At the PBE0 level, Ca2HfTiO6 [P21/c] shows a mean atomic volume of 11.9 A^3/atom.